formula	case	method	remark	result
180° ferroelectric domain wall parallel to (010) in the polar orthorhombic (Pca2_1) phase of HfO2	Pbca-type wall configuration (polar layers in register, tetragonal pattern reversed) at a biaxial strain of +2% across the polar axis	HSE06 on r2SCAN+rVV10 geometries	not checked against measurements	wall energy 34 mJ/m²
the 180° domain wall on (11-20) in R3c LiNbO3	the Y wall, at -1% biaxial strain across the polar axis	LDA on r2SCAN+rVV10 geometries	not checked against measurements	wall energy 130.8 mJ/m²; barrier for the whole wall to move one step 41.4 mJ/m²
180° ferroelectric domain wall parallel to (010) in the polar orthorhombic (Pca2_1) phase of Zr0.875Ce0.125O2	continuous tetragonal order, polar layers lined up across the wall, single disorder realization, 216 sites	PBEsol on r2SCAN+rVV10 geometries	not checked against measurements; the walls aren't all flat	wall energy 167 mJ/m²
180° ferroelectric domain wall parallel to (010) in the polar orthorhombic (Pca2_1) phase of Hf0.833Y0.083Nb0.083O2	continuous tetragonal order, polar layers lined up across the wall, single disorder realization, 216 sites	LDA on r2SCAN+rVV10 geometries	not checked against measurements; a lower form on the path isn't counted	wall energy 398 mJ/m²
180° ferroelectric domain wall parallel to (010) in the polar orthorhombic (Pca2_1) phase of Hf0.833La0.083Ta0.083O2	continuous tetragonal order, polar layers lined up across the wall, single disorder realization, 216 sites	r2SCAN+rVV10	not checked against measurements	wall energy 302 mJ/m²; mean barrier for the wall to move one step, held flat (with oxygen staying in its cation tetrahedron) 86 mJ/m²
the 180° domain wall on (11-20) in wurtzite Al0.750Lu0.250N	the armchair inversion boundary, one random arrangement of 240 sites	HSE06 on r2SCAN+rVV10 geometries	not checked against measurements	wall energy 250 mJ/m²; mean barrier for the wall to move one step, held flat 195 mJ/m²